First-principles data

According to SG4, the (10-11) surface of LaYO3 (R-3) (9.8 Å film) has an IP of 3.9 eV. At the HSE06 hybrid DFT level, Ag2MnCr2S6 (C2/m) shows an atomic volume of 21 Å³/atom. According to DFT (PBEsol), the (100) face of Ta₂NbW₅ (I4/mmm) (6.8 Å thick film) has a DOS within ~0.2 eV of EF of 0.906 states/eV per atom. According to r2SCAN meta-GGA, a Hg substitutional on In (site 2 of 2) in NaScIn₂Cl₆ (R3) (1 out of 8) has an a of 7.372 Å, a c of 17.25 Å, an average distance from the impurity site to the 6 nearest atoms of 3.158 Å and a change in cell volume per atom of -1.272 %. According to r2SCAN meta-GGA, a Ni substitutional on Pt (site 1 of 4) in V₂Pt₉Ag (P4/mmm) (1 out of 18) has an a of 3.900 Å, a c of 11.74 Å, an average distance from the impurity site to the 12 nearest atoms of 2.795 Å and a change in cell volume per atom of -0.940 %. At the HSEsol level, the (101̄0) face of V₂Mo₃Cr₄ (P3̄m1) (10.9 Å thick film) shows a DOS within ~0.2 eV of EF of 0.424 states/eV per atom. According to DFT (PBEsol), Li6TaBiO8 (Fmm2) has an atomic volume of 10 Å³/atom. At the HISS level, a slab model of the (110) surface of PdNi₄ (t_film ≈ 9 Å, surface ∥ parent {100}_cubic) shows a theoretical bandgap of 0.0 eV. At the DFT (PBEsol) level, the (100) face of Fe₂ZrSi₂ (I4/mmm) (7.6 Å thick film) shows an average nearest-neighbour interatomic distance of 2.344 Å, a film thickness measured between the outermost atomic centers of 5.935 Å and a minimum atomic pair distance r_min of 2.189 Å. At the r2SCAN meta-GGA level, a Cl substitutional on S in Zr₃S (Cmcm) (1 out of 6) shows a DOS within ~0.4 eV of EF of 0.663 states/eV per atom. At the r2SCAN meta-GGA level, Ti₆RuSi₁₁ (P1) (small pair separation) shows a shortest Ru···Ru pair distance d_min of 2.726 Å. At the DFT (PBEsol) level, the (100) surface of GaI2 (C2) (8.2 Å film) shows a theoretical minimum vertical band gap of 2.515 eV.